DFT results

hydroxylated (0001) slab of hexagonal La2O3 (OH coverage: 10.0 nm⁻²), surface O atom (bonded to H and 2 La, and to Al of the adsorbate; 0.2 Å above the adsorbate-free surface's top heavy atom) beside the adsorbed product of the step O-AlCl2* + H2O → O-AlCl(OH)* + HCl (earlier: AlCl3 monomer binds at O-H and loses Cl as HCl), at a coverage of 0.83/nm²
functional: r2SCAN ΔSCF on r2SCAN+rVV10 geometries
remark: its lab check passed, but had no case like this; one of several forms of this termination; the surface is metastable, as it has a lower form; the substrate's O line converged slowly; the product may have lower forms; a little less sure, as it converged slowly
core-level O 1s binding-energy shift (relative to the substrate's own line): 3.68 eV
final-state (screening) part of the O 1s shift (relative to the substrate's own line): 1.74 eV

diamond cubic elemental silicon in Fd-3m, cubic, N interstitial adjacent to substitutional Te, ground-state configuration in each charge state
functional: HSE06
change in formation energy at a hydrostatic volume change of -1.5% (charge +1, Fermi level at the valence band top): 202 meV
change in formation energy at a hydrostatic volume change of +1.5% (charge +1, Fermi level at the valence band top): -197 meV
change in formation energy at -2% biaxial strain in the (001) plane in the most favourable orientation (charge +1, Fermi level at the valence band top): 318 meV
change in formation energy at +2% biaxial strain in the (001) plane in the most favourable orientation (charge +1, Fermi level at the valence band top): -234 meV
change in formation energy at -1% strain under uniaxial stress along [110] in the most favourable orientation (charge +1, Fermi level at the valence band top): 93 meV
change in formation energy at +1% strain under uniaxial stress along [110] in the most favourable orientation (charge +1, Fermi level at the valence band top): -110 meV

Ge in Fd-3m, Hf on Ge's site at the 90° Shockley partial, Burgers vector 1/6⟨112⟩, line along ⟨110⟩, glide plane (111), core structure: glide set, with the double-period reconstruction, one defect per 16.1 Å of line
functional: dielectric-dependent r2SCAN hybrid on r2SCAN geometries
remark: the same calculation in r2SCAN missed its lab check in Si; an electronic state is unsure
binding energy to the dislocation (positive if they attract, charge 0): 1.27 eV

interstitial oxygen near the interface of SiO2 with Si0.75Ge0.25(110) pseudomorphically strained to Si, 1.8 Å deep in Si0.75Ge0.25 from interface 1, bonded to 2 Si in the 0 charge state and to 2 Si in the -2 state
functional: HSE06
remark: one site in one model; this method missed its lab check
isotropic Si-29 hyperfine coupling of the atom with the most spin (charge state -1): -103.0 MHz

bare amorphous Al2O3 substrate, Zr atom (in Cl3Zr; bonded to 3 Cl, and to 2 O of the surface) of reacted ZrCl4 (split into Cl3Zr (on Al and O) and Cl (on Al)), at a coverage of 0.90/nm²
functional: HSE06 ΔSCF on r2SCAN+rVV10 geometries
remark: its lab check passed, but had no case like this; one small patch, and a learned potential made the glass; its calibration, in a metal, may not carry over; other products may be lower; less sure for a transition metal in a compound
core-level Zr 3d5/2 binding energy (from the vacuum level of the adsorbate-free surface, calibrated to one measured line): 188.74 eV

niobium metal (Nb) in Im-3m, cubic, brittle cleavage parallel to the (211) crystallographic plane, cleaved between atomic layers spaced 1.35 Å apart
functional: r2SCAN
density of broken bonds: 59.9 per nm²
longitudinal elastic stiffness along the plane's normal: 205 GPa

wurtzite ZnO in P63mc, Ga on Zn's site next to a vacancy of O, net spin 0 μB at charge +3 and 1 μB at charge +2, in a metastable form at charge +2
functional: HISS
remark: one charge is never the lowest (negative U); the pair isn't bound at some charges; such barriers missed their lab check, and real ones can be far lower
classical capture barrier from the configuration-coordinate curves (hole capture at charge +2): 0.24 eV

α-quartz SiO2(10-10) with 7.6 vicinal silanols per nm², etch step (*O)3Si(OH) + HF(g) → (*O)2SiF(OH) + *OH (HF breaking the Si-O back bond, with a neighbouring group of the surface as the proton's relay), 1.31 nm² cell
functional: r2SCAN+rVV10
highest occupied level of the slab (before the step, relative to vacuum): -8.50 eV
lowest unoccupied level of the slab (before the step, relative to vacuum): -2.06 eV
change in the cell's outward dipole (with the products adsorbed, from the surface before the step): -0.11 e Å

reaction CH3OH* → CH3* + OH* on Rh(111) precovered with 1.3 hfac per nm², 1.57 nm² cell, hfac: hexafluoroacetylacetonate
functional: harmonic transition-state theory on RPBE//rev-vdW-DF2
remark: the barrier may be too high, as the path starts above the reactants' lowest state
log10 of the forward rate constant in s⁻¹ (200 °C): -8.7
log10 of the forward rate constant in s⁻¹ (300 °C): -4.8
log10 of the forward rate constant in s⁻¹ (400 °C): -2.0
log10 of the backward rate constant in s⁻¹ (300 °C, per site at unit coverages): -2.9
log10 of the reaction probability per collision from the gas (300 °C, if the layer doesn't block it): -19.3

clean (001) face of HfO2 in the monoclinic phase, surface O atom (bonded to 2 Hf, and to Si of the adsorbate; 0.2 Å below the adsorbate-free surface's top heavy atom; one of 2 alike) beside intact adsorbed SiCl4, at a coverage of 0.95/nm²
functional: r2SCAN on r2SCAN+rVV10 geometries
remark: the surface is metastable, as it has a lower form; at best metastable, as a reacted form is lower
Bader charge of O (ground state): -1.45 e
Bader charge of O (with the core hole, counting its charge): -0.88 e
range of the initial-state O 1s shifts over the like atoms (highest less lowest): 0.15 eV

gaseous Ir(Me-amd)(NH2)2(CO)2, Me-amd: N,N'-dimethylacetamidinate
functional: ωB97X-D3(BJ)
dipole moment: 1.85 D

(CH3)2NNH2* → CH3N(CH2)NH2* + H* on ethylbenzene-precovered Mo(110) (1.7 molecules/nm²), 1.75 nm² cell, PhEt: ethylbenzene
functional: RPBE//rev-vdW-DF2
remark: the search may have missed a lower arrangement of the layer; the reactant is unbound in this method, so this means little
activation barrier from the adsorbed reactant: 0.45 eV

amorphous mixed oxide of indium, gallium and zinc in the atomic proportions 5:1:3, O atom (bonded to 2 In and 1 Ga; 2.85 Å from the defect) at interstitial H (charge -1; as H on metal; nearest metals In at 2.0 Å, In at 2.0 Å, Zn at 2.6 Å, Zn at 3.0 Å and Ga at 3.2 Å)
functional: r2SCAN
remark: not checked against measurements; a learned potential made the glass; usually not the lowest form at this charge; without the cell's charged background, about 0.2 eV higher per unit of positive charge; with the core hole its sign may differ
initial-state O 1s binding-energy shift (relative to its element's mean in the defect-free film): -0.26 eV
initial-state O 1s binding-energy shift (relative to the same atom without the defect): -0.14 eV

periodic (111) heterostructure of alternating CaTiO3 and CaZrO3 perovskite layers, layers 1 and 1 cation planes thick, unstressed P21/c cell, pseudo-cubic axes ordered a ≤ b ≤ c, one domain at 0 K, strain held fixed
functional: r2SCAN+rVV10 with PBEsol's Born charges and ε∞
remark: this method missed its lab check; r2SCAN+rVV10 overestimates undoped CaTiO3's permittivity
permittivity between fields of ±1 MV/cm (normal to the layers): 54.1
polarization induced by 1 MV/cm (normal to the layers): 4.70 μC/cm²
energy density stored at 1 MV/cm (normal to the layers): 2.34 J/cm³

the aqueous cleavage of the Si-N bond of Si(CH3)2(NH2)-NHSiH3 (a cluster model of SiCN) by HF with HCl, 3 further explicit waters, etchant at 1 mol/L, its parts already together, associative path
functional: ωB97M-V/SMD//B3LYP-D4
remark: this method missed its lab check; the change with temperature is unreliable; ωB97M-V's Si-N barriers are far below those from measured etch rates
Gibbs energy barrier at 80 °C (largest rise from the reactants or any minimum reached first): 35.7 kJ/mol
log10 of the Eyring rate per bond in s⁻¹ (80 °C, 1 mol/L of preassociated etchant): 7.6

InAlP2 in P-4m2, tetragonal, Zr-for-Al substitution, each chemical potential set to the energy per atom of the pure element
functional: HSE06
remark: a hybrid suits this metal reservoir poorly; not checked against measurements
formation energy with Fermi level in mid gap: 0.55 eV
most stable charge with Fermi level in mid gap: 1 e
formation energy with Fermi level at valence band top (charge +1): -0.58 eV
formation energy with Fermi level at valence band top (charge 0): 0.89 eV
formation energy with Fermi level at valence band top (charge -1): 3.02 eV

indium gallium oxide (amorphous, 1 In per 5 Ga), O atom (bonded to 1 In and 2 Ga; 2.67 Å from the defect) at interstitial H (charge +1; as a hydroxyl; nearest metals Ga at 2.2 Å, Ga at 2.5 Å, In at 2.6 Å, Ga at 2.8 Å and Ga at 3.0 Å)
functional: HSE06 on r2SCAN geometries
remark: such values missed their lab check; a learned potential made the glass
quadrupole coupling C_Q of ¹⁷O: 4.65 MHz

bixbyite indium sesquioxide, N-for-O substitution, M_tot = 0 μ_B at q = +5, M_tot = 1 μ_B at q = +4
functional: DD-r2SCAN + one-dimensional multiphonon theory with HSE06 coupling
remark: it has rearranged away from the named sites; an unsure charge correction; the same atoms are lower as another defect; from an extrapolated curve; other routes probably dominate; depends on where the coupling is taken; such values missed their lab check badly, and real capture can be far faster
direct multiphonon capture cross-section at 300 K (electron capture at charge +5): 1e-18 cm²

SiCl2F2 adsorbed on the Si-terminated HfSi(210) surface (b < c < a)
functional: detailed balance with unit sticking on rev-vdW-DF2
remark: this method missed its lab check on binding energies
log10 of the desorption rate constant in s⁻¹ (200 °C): 11.0
log10 of the desorption rate constant in s⁻¹ (300 °C): 11.8
log10 of the desorption rate constant in s⁻¹ (400 °C): 12.4

S at the Ru(0001)/TiN(111) coincidence interface with N-terminated TiN, Γ = 1/1.01 atoms/nm², 16:13 interface supercell, twisted by 13.9°, TiN lattice strained 0.3% and 0.3%
functional: r2SCAN
remark: this method missed its lab check; an idealized interface, with no sites tried inside the TiN
Rice-Wang change in the work of separation per solute atom (negative if embrittling) (solute on the TiN fracture surface): 0.35 eV
change in the work of separation per area (solute on the TiN fracture surface): 0.06 J/m²

near-interfacial O vacancy in the HfO2/InP(001) heterostructure (In-terminated substrate), 0.3 Å into the amorphous HfO2 from interface 1, the upper cation-terminated (001) face of InP against HfO2, at a site bonded to 1 Hf + 2 In
functional: HISS
remark: one site in one model; includes a wider rearrangement of the stack; not converged with the cell's size; a lower structure may be missing; the same calculation in HSE06 missed its lab check
effective correlation energy U (charge +1): -1.20 eV

indium zinc oxide (amorphous, 1 In per 1 Zn), O atom (bonded to 2 In and 2 Zn; 3.07 Å from the defect) at interstitial H (charge -1; as a hydroxyl; nearest metals Zn at 2.5 Å, Zn at 2.7 Å, In at 2.8 Å, In at 2.8 Å and In at 3.0 Å)
functional: LAK on r2SCAN geometries
remark: such values missed their lab check; a learned potential made the glass; it may ionize in a larger cell; metals trap two of the electrons, and in HSE06 such forms are almost never as stable as charge +1
quadrupole coupling C_Q of ¹⁷O: -2.01 MHz

aq. reaction producing SiF2(OH)2 + GeH4 from H2O + SiF2(OH)(GeH3), in pure water, 1 M undissociated molecules, continuum solvation only
functional: ωB97M-V/SMD//B3LYP-D4
remark: checked against only a few measurements
Gibbs energy of reaction at 25 °C: -108.0 kJ/mol
electronic energy of reaction: -91.2 kJ/mol

dipalladium silicide (Pd2Si) in P-62m, hexagonal, Cu interstitial
functional: RPBE on r2SCAN geometries
remark: not checked against measurements
solution energy (against bulk Cu): 0.27 eV